First-principles data

## Zn at the Ru(0001)/O-terminated α-quartz SiO2(0001) coincidence interface, one solute atom per 0.82 nm², with SiO2 strained -0.9% and -0.9% to fit a 13:4 surface-cell match at 13.9° rotation
PBEsol results
remark: not checked against measurements; an idealized interface, with no sites tried inside the SiO2; may depend strongly on the coverage
segregation energy from a substitutional site in bulk Ru (negative if bound) (most stable site): -0.82 eV